2H-WTe2, +0.75% uniaxial deformation along [11-20] by r²SCAN+rVV10 => mean atomic volume 26.0 Å³/atom
VTiZrSe6 [Cm] by MS-B86bl (remark: doubtful: it includes the strain energy of another functional's geometry) => heat of formation -1.00 eV per atom
RuO4 [C2/c], under biaxial strain of +1% in the (001) plane by LDA => orientationally averaged effective hole mass (harmonic average) 1.929 mₑ, strain energy 0.411 meV per atom, half-trace of the in-plane stress tensor (compression negative) 0.474 GPa
ZrSn2S4Te2 [P-3m1] by MACE-MPA-0 (machine-learned potential) (remark: doubtful: it includes the strain energy of another functional's geometry) => heat of formation -0.63 eV per atom
Al4CuScGe2 [R-3m], applied [0001]–[11-20] shear of +2.4% by HISS => near-Fermi-level density of states (DOS, window half-width ≈ 0.2 eV) 0.140 states/eV per atom, strain energy 2.088 meV per atom, shearing stress (τ) 1.562 GPa
Tl2SeCl4Br2 [I4/mmm], +1.5% biaxial strain in the (001) plane by LDA (remark: doubtful) => orientationally averaged effective hole mass (harmonic average) 1.314 mₑ
Ti4Si3Ge [P2/m], +1.5% uniaxial deformation along [100] by PBEsol => near-Fermi-level density of states (DOS, window half-width ≈ 0.2 eV) 0.534 states/eV per atom, strain energy 1.267 meV per atom, uniaxial stress σ (positive in tension) 1.672 GPa
Ru2P2SeS [P-1], P-1 atomic arrangement with 64% mixed pairs by PET-OMAD-S (machine-learned potential) => mean atomic volume 15.4 Å³/atom